Calculated properties

- wurtzite aluminum nitride, Hᵢ-Ti_Al, charge +1, spin 1/2, about Cs symmetry, nucleus: H with 1 N at 1.03 Å, part of the defect, 3.16 Å from the atom with the most spin: HSE06 (remark: this charge is never the stable one) ¹H HFC Axx (principal value of smallest magnitude) -2.97 MHz, intermediate-magnitude principal value of the ¹H hyperfine tensor -8.37 MHz, ¹H A-tensor principal component of greatest magnitude -12.5 MHz